Computed values

At the RPBE on r2SCAN geometries level, one impact of a neutral 50 eV Ar atom on H-Si(100)(2×1) with one Si-H bond on each dimer atom (incident at 75° from the normal, on a line that passes 1.98 Å from H 1.4 Å above the top and 1.01 Å from H 1.4 Å above the top, slab at 0 K) (remark: not checked against measurements; a longer run might end differently; one trajectory, not a mean) shows a lasting energy change (of the relaxed slab and whatever left it, at rest, over the untouched slab and the free projectile) of 2.55 eV.
According to r2SCAN+rVV10 on r2SCAN geometries, one impact of a neutral 25 eV Ar atom on amorphous SiO2 with 2.1 OSiMe3 and 2.1 OH per nm² (incident along the normal, on a line that passes 1.65 Å from H 1.5 Å above the top and 0.92 Å from O 1.2 Å below the top, slab at 0 K) (remark: not checked against measurements; one trajectory, not a mean; a learned potential made the glass) has a lasting energy change (of the relaxed slab holding the Ar and whatever left it, at rest, over the untouched slab and the free projectile) of 3.04 eV.